crystal & system & functional & remark & result \\
\hline
ZnO–SiO2–WO3 glass (59 mol% ZnO, 21 mol% SiO2, 20 mol% WO3) & - & r²SCAN+rVV10 & a learned potential made the glass; this method failed its lab check; its conductivities tend to be low & 100 K thermal conductivity by the Allen-Feldman (AF) method 0.362 W/(m·K); 150 K thermal conductivity by the Allen-Feldman (AF) method 0.457 W/(m·K); 200 K thermal conductivity by the Allen-Feldman (AF) method 0.516 W/(m·K); 250 K thermal conductivity by the Allen-Feldman (AF) method 0.557 W/(m·K); 400 K thermal conductivity by the Allen-Feldman (AF) method 0.626 W/(m·K); 500 K thermal conductivity by the Allen-Feldman (AF) method 0.649 W/(m·K) \\
amorphous Ta2O5 & S on O's site, mean over sites & DFT-HSE06 & this method failed its lab check; a learned potential made the glass & (2+/0) CTL above the VBM 2.34 eV; (2+/0) CTL below the CBM 2.55 eV \\
amorphous Ga18S49Se33 & - & r²SCAN+rVV10 & a learned potential made the glass & harmonic heat capacity at 500 K 0.443 J/g·K; harmonic heat capacity at 600 K 0.448 J/g·K \\
As10Sb21Se69 glass (at.%) & - & r²SCAN+rVV10 & a learned potential made the glass; this method failed its lab check; its conductivities tend to be low & 100 K thermal conductivity by the Allen-Feldman (AF) method 0.144 W/(m·K); 150 K thermal conductivity by the Allen-Feldman (AF) method 0.151 W/(m·K); 200 K thermal conductivity by the Allen-Feldman (AF) method 0.154 W/(m·K); 250 K thermal conductivity by the Allen-Feldman (AF) method 0.155 W/(m·K); 400 K thermal conductivity by the Allen-Feldman (AF) method 0.157 W/(m·K); 500 K thermal conductivity by the Allen-Feldman (AF) method 0.157 W/(m·K) \\
amorphous Si4O5N2 & Fe on Si's site & DFT-HSE06 & this method missed its lab check in oxides; a learned potential made the glass; HSE06 spreads holes too much in silica & std. dev. over sites, vertical level vs. VBM, 0 → -1 0.49 eV; std. dev. over sites, vertical level vs. VBM, -2 → -1 1.02 eV \\
Al2O3–Ta2O5–SiO2 glass (63.6 mol% Al2O3, 23.4 mol% Ta2O5, 13.1 mol% SiO2) & - & DFT-HSE06 & a learned potential made the glass & calculated energy gap including band tails 5.221 eV \\
SiO2–B2O3–Al2O3 glass (75 mol% SiO2, 16.2 mol% B2O3, 8.8 mol% Al2O3) & - & r²SCAN+rVV10 & a learned potential made the glass & mass density (ρ) 2.17 g/cm3 \\
Si65N35 glass (ρ = 2.270 g/cm³) & - & r²SCAN with HSE06's shift & a learned potential made the glass; this method failed a lab check: refractive index & n (λ = 633 nm) 2.994 \\